First-principles data

Task: estimate the harmonic transition-state theory on RPBE//rev-vdW-DF2 result for the reaction N2H4* → NH2NH* + H* on Mo(321) precovered with 6.3 I per nm² (1.11 nm² cell) (remark: the barrier may be too high, as the path starts above the reactants' lowest state; any barrier to entering the layer is left out).
Answer: log10(s_r) at 300 °C, with s_r the reactive sticking coefficient without blocking by the layer -7.1

Q: What does transition-state theory on rev-vdW-DF2//r2SCAN+rVV10 give for the etch step (*C)2Si(OH)2 + H2O(g) → (*C)Si(OH)3 + *CH (H2O breaking the Si-C back bond; once the site has reacted with 1 H2O) on (0001) face of 4H-SiC with one hydrogen atom bonded to every surface silicon atom (0.98 nm² cell) (remark: r2SCAN+rVV10 missed its lab check on barriers; on the hexagonally stacked one of this polytype's two terraces)?
A: The decadic logarithm of the barrier-crossing frequency per vacant site in s⁻¹ from the gas at 1 Torr and 25 °C is -30.7, the decadic logarithm of the barrier-crossing frequency per vacant site in s⁻¹ from the gas at 1 Torr and 250 °C is -16.9, the decadic logarithm of the barrier-crossing frequency per vacant site in s⁻¹ from the gas at 1 Torr and 600 °C is -9.5, the log base 10 of the per-second reaction rate constant of the adsorbed species at 25 °C is -26.7, the log base 10 of the per-second reaction rate constant of the adsorbed species at 250 °C is -10.5 and the log base 10 of the per-second reaction rate constant of the adsorbed species at 600 °C is -2.0.

Q: What does HSE06-D3(BJ)//r2SCAN+rVV10 give for the ligand transfer O* + NbCl5 → O-NbCl4* + Cl*, which hands Cl to a top Ga atom (originally bonded to 3 O) on bare β-Ga2O3(010) (1.37 nm² cell) (remark: not checked against measurements; includes a rearrangement of the surface; the surface is metastable, as it has a lower form)?
A: The reaction energy referenced to the separated reactants is -4.71 eV.

Task: estimate the r2SCAN+rVV10 result for the etch step COF2(g) → COF (on 1 Ga and 1 O) + F (on 2 Zn), with the surface's O-Ga and In-O formed (COF2 breaking its C-F bond) on adsorbate-free amorphous InGaZnO4 (1.16 nm² cell) (remark: not checked against measurements; a higher saddle may lie on the way; one patch of a glass that a learned potential made; the path starts from an adduct; the saddle covers only a later part of the step).
Answer: activation barrier relative to the adsorbed reactants 0.28 eV, saddle-point energy relative to the separated-reactant asymptote -1.20 eV and effective barrier (largest energy rise from an earlier to a later state along the pathway) 0.28 eV

Q: What does HSE06 hybrid DFT give for the complex formed by a substitutional Sn impurity and a substitutional Au impurity in silicon (Si) (charge 0, spin 1/2, about Cs symmetry, nucleus: Sn with 3 Si at 2.54 to 2.55 Å and 1 Au at 2.67 Å, part of the defect, 3.83 Å from the atom with the most spin) (remark: the isotropic part lacks core polarization)?
A: The a_iso(¹¹⁹Sn) is 66.0 MHz and the A_dip(¹¹⁹Sn) (A∥ = A_iso + 2A_dip) is 11.7 MHz.

Task: estimate the r2SCAN meta-GGA result for a Ga atom (with a share of the trapped electrons; neighbours O at 1.82, 1.88 and 1.94 Å; nearest metal Ga at 2.48 Å; 1.45 Å from the defect) at an O vacancy (charge 0; the missing O was bonded to 3 Ga; nearest metals Ga at 1.5 Å, Ga at 1.5 Å, Ga at 3.4 Å, Ga at 3.7 Å and Ga at 3.7 Å) in amorphous In-Ga oxide (In:Ga = 1:5) (remark: such values missed their lab check; a learned potential made the glass; includes a lasting rearrangement of the glass).
Answer: ⁷¹Ga QCC (C_Q) 23.5 MHz and η_Q 0.23

Task: estimate the HSE06 hybrid DFT result for interstitial O near the a-ZrO2/a-Al2O3 interface (2.7 Å into the amorphous ZrO2 from interface 1, bonded to 1 Al + 1 O at charge +2, bonded to 3 Al at charge -2) (remark: one site in one model; includes a wider rearrangement of the stack; the defect moves or rebonds away from this site; not converged with the cell's size; its depth differs with its charge; this method missed its lab check; includes rebonding).
Answer: mass-weighted distortion ΔQ (0/-2) 25.1 amu^½ Å

Task: estimate the r2SCAN+rVV10 result for the reaction Zn-O-H* + InMe3 → Zn-O-InMe2* + CH4 (next cycle's ligand exchange; following O-H* + ZnMe2 → O-ZnMe* + CH4 and then O-ZnMe* + H2O → O-Zn(OH)* + CH4; the grafted Zn is bonded to one O and one OH of the surface) on α-cristobalite SiO2(101) with a single-silanol density of 4.9 nm⁻² (1.63 nm² cell).
Answer: highest occupied level of the slab relative to the vacuum level before the reaction -7.45 eV, lowest unoccupied energy level of the starting slab with respect to vacuum -1.85 eV and Δμ_z per cell at the TS relative to the surface before reaction (z along the outward normal) 0.16 e Å

Q: What does PBEsol on rescaled r2SCAN geometries give for (111) cleavage through a layer of substitutional Bi on Cu sites in copper (Cu) [Fm-3m, no. 225] (2.01 Bi per nm² or 1 per 9 primitive cells of the plane, neutral cell, cut between atomic planes 2.06 Å apart) (remark: the same calculation in r2SCAN missed its lab check)?
A: The change in relaxed cleavage energy per bismuth atom (energy of segregation from the crystal to the cleaved surface, negative means embrittlement) is -2.70 eV and the relative change in relaxed work of separation with respect to the pure crystal is -26.6 %.

Task: estimate the DD-r2SCAN result for a substitutional Li impurity in carbon (C) [Fd-3m, no. 227] (net spin 1 μB at charge -2 and 0 μB at charge -3) (remark: an unsure charge correction; such values missed their lab check).
Answer: Franck–Condon shift d_FC in charge state -2, from the geometry of charge state -3 0.18 eV, Huang–Rhys factor in charge state -2, starting from the geometry of charge state -3 2.3, effective vibrational quantum ħΩ at charge -2 along the generalized coordinate Q between charge states -2 and -3 78 meV, Franck–Condon shift d_FC in charge state -3, from the geometry of charge state -2 0.22 eV, Huang–Rhys factor in charge state -3, starting from the geometry of charge state -2 2.3 and effective vibrational quantum ħΩ at charge -3 along the generalized coordinate Q between charge states -2 and -3 94 meV

Task: estimate the HSE06 hybrid DFT result for interstitial O near the a-Al2O3/a-SiO2 interface (0.9 Å into the amorphous Al2O3 from interface 2, bonded to 4 Al at charge +2, bonded to 4 Al at charge -2) (remark: one site in one model; a metastable level; the glass itself may hold the carrier; the defect moves or rebonds away from this site; not converged with the cell's size; this method missed its lab check).
Answer: trap energy E_T − E_V for the +1/0 transition, with respect to the a-Al2O3 valence band 0.22 eV, E_CBM(a-Al2O3) − ε(+1/0) 5.22 eV, trap energy E_T − E_V for the +1/0 transition, with respect to the a-SiO2 valence band 0.71 eV and E_CBM(a-SiO2) − ε(+1/0) 6.77 eV

Task: estimate the transition-state theory on r2SCAN+rVV10 result for one N2 molecule in amorphous-phase GeO2 (at one cell's bottleneck, in a ring of 8 Ge and 8 O atoms, centred 2.1 Å from the nearest atom of the undisturbed glass, closest contact N to O 2.56 Å) (remark: not checked against measurements; a learned potential made the glass; the top is approximate, as no saddle converged; uncertain by an order of magnitude or more; a real film may be far more permeable).
Answer: log10 permeability coefficient (mol m⁻¹ s⁻¹ Pa⁻¹) for that cell at 25 °C, dilute gas -27.0, log10 permeability coefficient (mol m⁻¹ s⁻¹ Pa⁻¹) for that cell at 200 °C, dilute gas -22.6 and log10 permeability coefficient (mol m⁻¹ s⁻¹ Pa⁻¹) for that cell at 400 °C, dilute gas -20.3

Q: What does r2SCAN meta-GGA give for an N vacancy with added 2 F near the interface of Si3N4 on the polar faces of GaN (1.2 Å into the amorphous Si3N4 from interface 1, the Ga face, (0001), of GaN against Si3N4) (remark: one site in one model; not checked against measurements)?
A: The binding energy (positive if bound) relative to 2 separate atoms of interstitial F 4.7 Å into the amorphous Si3N4 (Fermi level at the VBM of GaN) is 5.90 eV, the binding energy (positive if bound) relative to 2 separate atoms of interstitial F 4.7 Å into the amorphous Si3N4 (Fermi level at mid-gap of GaN) is 4.03 eV and the binding energy (positive if bound) relative to 2 separate atoms of interstitial F 4.7 Å into the amorphous Si3N4 (Fermi level at the CBM of GaN) is 1.37 eV.

Task: estimate the r2SCAN meta-GGA result for Ti on Al's site next to Y on Al's site in wurtzite AlN [P63mc] (charge +1).
Answer: Bader charge on a single N atom at 1.3 Å from the defect centre -1.98 e, Bader charge on a single N atom at 1.9 Å from the defect centre -2.16 e, N Bader charge (mean of 2 atoms, 2.7 Å from defect centre) -2.26 e, Bader charge on a single Al atom at 2.8 Å from the defect centre 2.40 e, N Bader charge (mean of 2 atoms, 3.0 Å from defect centre) -2.13 e and N Bader charge (mean of 2 atoms, 3.3 Å from defect centre) -2.40 e

Q: What does r2SCAN+rVV10//rev-vdW-DF2 give for SiH3CH3* dissociation to SiH2CH3* + H* on the (110) face of Si-terminated Mo3Si carrying 3.7 PF3 per nm² (1.35 nm² cell) (remark: the same calculation in rev-vdW-DF2 missed its lab check on clean surfaces' barriers; the saddle has no imaginary mode on a rigid slab; the layer rearranges into a higher form than its reference, and a lower one may exist)?
A: The saddle-point energy with respect to the gaseous reactant is -1.04 eV and the transition-state energy relative to that on the clean surface, both referenced to the gas phase is 0.25 eV.

Q: What does optB88-vdW on rev-vdW-DF2 geometries give for an ordered monolayer of the sulfonic acid C8H18O3S (R-SO3H → RSO3* + ½ H2, R = octyl) on clean Pt(111) single-crystal surface (5 molecules per nm², 1 per cell) (remark: not checked against measurements; noisy by about 0.05 eV)?
A: The bare-substrate work function is 5.99 eV.

Q: What does r2SCAN+rVV10 give for polar orthorhombic ZrO2 (space group 29) with a cation-site Sn fraction of 6.25% ((111) film at 0% biaxial strain, one quasi-random Zr30Sn2O64 cell)?
A: The average QTAIM atomic charge of Sn is 2.60 e, the average QTAIM atomic charge of Zr is 2.69 e and the average QTAIM atomic charge of O is -1.34 e.

Q: What does HSE06 hybrid DFT give for the complex formed by a Ta-for-Hf substitution and a Sc-for-Hf substitution in ferroelectric orthorhombic hafnium oxide (charge +1, spin 1/2, about C1 symmetry, nucleus: Hf with 7 O at 2.01 to 2.24 Å, 2.24 Å from the atom with the most spin) (remark: the electron may be partly the host's own; the isotropic part lacks core polarization)?
A: The ¹⁷⁷Hf HFC principal value A_ii (lowest in magnitude) is -14.1 MHz, the ¹⁷⁷Hf A-tensor eigenvalue of intermediate magnitude is -15.2 MHz and the ¹⁷⁷Hf A-tensor eigenvalue of largest magnitude is -16.8 MHz.

Task: estimate the LAK on r2SCAN geometries result for an O atom (bonded to 1 In and 3 Zn at 1.89 to 2.29 Å) in amorphous In-Ga-Zn oxide (In:Ga:Zn = 5:1:6) (defect-free, quenched sample 5) (remark: such values missed their lab check; a learned potential made the glass).
Answer: ¹⁷O C_Q 2.38 MHz

Task: estimate the RPBE on rescaled r2SCAN geometries result for a single N atom inserted into amorphous W4N (in one cell, at the most stable site, with nearby atoms W 2.03, W 2.03, W 2.04, W 2.23, W 2.31 Å away, without zero-point energy) (remark: not checked against measurements; the glass itself settled at a site, which makes this unsure; a learned potential made the glass).
Answer: absorption energy per atom at the most stable site relative to N2 gas -0.67 eV

Task: estimate the HSE06 on r2SCAN geometries result for Sn-substituted InN (P63mc, In-site dopant fraction 6.25%, dopant concentration 2.0×10²¹ cm⁻³) (periodic array of neutral dopants, at the undoped r2SCAN lattice, no spin-orbit coupling) (remark: not checked against measurements).
Answer: penetration of the Fermi level into the rigid conduction band of the undoped host filled with as many electrons 2.099 eV and rigid-band density of states at the Fermi level of the undoped host at the same electron concentration 2.7e+21 per eV per cm³

Q: What does DFT (PBEsol) give for polar orthorhombic Hf0.5Zr0.5O2 (S.G. 29, Pca21), 1.56% O site vacancies, uncompensated ((111) film at 0% biaxial strain, one quasi-random Hf16Zr16O63 cell, lowest unconstrained path found for polarization reversal in 32 formula units) (remark: not checked against measurements; a path that begins at a vacancy wasn't tried)?
A: The switching barrier E_b is 56.5 meV per formula unit.

Q: What does PBEsol (partly with r2SCAN force constants) + T-matrix and Boltzmann transport give for a Sb-for-Ga substitution in gallium nitride (GaN) (charge +1, 1 unpaired electron, no free-carrier scattering, 1e20 defects/cm³, averaged over directions) (remark: the same calculation in r2SCAN missed its lab check on dopants that give free carriers; the defect's scattering is probably a little low; leaves out scattering by the defect's spin or reorientation)?
A: The 300 K lattice thermal conductivity with phonon MFPs boundary-limited to 20 nm is 15.7 W/m·K, the 300 K lattice thermal conductivity with phonon MFPs boundary-limited to 100 nm is 32.6 W/m·K and the 300 K lattice thermal conductivity with phonon MFPs boundary-limited to 1000 nm is 52.3 W/m·K.

Task: estimate the ωB97M-V/C-PCM//B3LYP-D4 result for the aqueous cleavage of the Si-N bond of Si(OH)2F-NHSiH3 (a cluster model of silicon nitride) by F⁻ with NH4⁺ (3 further explicit waters, etchant at 1 mol/L, its parts already together, associative path) (remark: this method missed its lab check; ωB97M-V's Si-N barriers are far below those from measured etch rates).
Answer: ΔG‡(25 °C, largest rise from reactants or any earlier minimum) 26.4 kJ/mol and per-bond log10 TST rate (rate in s⁻¹) for 1 M preassociated etchant at T = 25 °C 8.2